Simulation summary

Compound; Space group; System; Method; Remark; Result
AlInAu3(010) surface; P21/m; t_film = 4.3 Å; DFT-r2SCAN; -; density of states within about 0.2 eV of the Fermi level 0.440 states/eV per atom
BiBaBO4; P-1; neutral missing O atom (site 1 of 3), 28-atom supercell, referenced to the pure elements; rSCAN; doubtful: it includes the strain energy of another functional's geometry; formation energy 5.88 eV
Ni2PdP; -; thin film exposing the (010) face, ~8 Å thick, indexed on the ordered crystal's axes; rev-vdW-DF2; -; density of states within about 0.2 eV of the Fermi level 0.643 states/eV per atom
NiLaGe2(001) surface; Pnma; t_film = 5.2 Å; DFT-r2SCAN; -; work function 3.65 eV
HfTi2C2N; I4mm; (110) surface, 8.8 Å film; DFT-r2SCAN; -; surface energy 1.49 J/m²
Cr2Ta2O11; R-3m; atomically thin sheet, number of layers: 2; r2SCAN+D3(BJ); -; calculated smallest direct gap 2.237 eV
Ge3N4; -; thin film exposing the (0001) face, with a thickness of about 8 Å; DFT (LDA); -; electron affinity 5.55 eV
SnSi5; Cmc21; substitutional In on the Si site (site 2 of 5), 1 out of 30; SevenNet-l3i5 (machine-learned potential); -; substitution energy 0.50 eV
Cu5Pt; Cm; substitutional Li on the Cu site (site 5 of 5), 1 out of 30; DFT-PBEsol; -; substitution energy -0.49 eV
Sn2Ti2ZrSe10; C2/m; atomically thin sheet, number of layers: 1; rVV10; -; ionization energy 5.69 eV
Ni2ZrSi3; C2/m; substitutional Sb on the Si site (5-fold site), 1 out of 24; TASK; -; density of states within about 0.4 eV of the Fermi level 0.327 states/eV per atom
MgO2; Pa-3; substitutional Hf on the Mg site, 1 out of 8; DFT-r2SCAN; -; "mean distance from the doped site to its 6 nearest neighbours 2.136 Å; change in volume per atom 3.362 %"
Y2C3N6; C2/m; substitutional As on the N site (site 2 of 3), As doping level: 8.33%; DFT-HSE06; -; "lattice constant a 18.37 Å; lattice constant b 3.691 Å; lattice constant c 5.225 Å; mean distance from the doped site to its nearest neighbour 1.800 Å; change in volume per atom 25.32 %"
Ag6Y2Ca(10-10) surface; P6/mmm; t_film = 14.0 Å; DFT-r2SCAN; -; "mean distance to the nearest neighbour 2.876 Å; distance between the film's outermost nuclei 12.00 Å; shortest distance between two atoms 2.707 Å"
ZnSc3O; P63/m; substitutional N on the O site, 1 out of 6; DFT-HSE06; -; density of states within about 0.4 eV of the Fermi level 0.616 states/eV per atom
BiBaLiI6; P312; -; AM05; doubtful: it includes the strain energy of another functional's geometry; formation energy -1.13 eV per atom
Si8Ge5Sn3; P1; neutral missing Si atom (site 3 of 8), 32-atom supercell, referenced to the pure elements; DFT-r2SCAN; -; formation energy 1.18 eV
Ti4SiC2Sb(11-20) surface; P-6m2; t_film = 7.8 Å; optPBE-vdW; -; work function 4.01 eV
RhOsSr2O6; R-3; -; DFT-PBEsol; -; magnetic moment 0.27 μB per atom
Pd2Ta; Immm; substitutional vanadium on the Pd site, 1 out of 18; DFT-PBEsol; -; substitution energy 1.69 eV
Nb5Ta3(110) surface; P4/mmm; t_film = 6.9 Å; r2SCAN+D3(BJ)-ATM; -; work function 4.69 eV
Sn3VSSe7; Pm; -; r2SCAN+D3(BJ); -; largest spin moment on one atom 1.262 μB
Zr6CuTe2; P31m; S substituting for Te, 1 in 12; DFT-r2SCAN; -; substitution energy -0.59 eV
CuZn2Al; Pmmn; (100) surface, 6.4 Å film; DFT-r2SCAN; -; density of states within about 0.2 eV of the Fermi level 0.295 states/eV per atom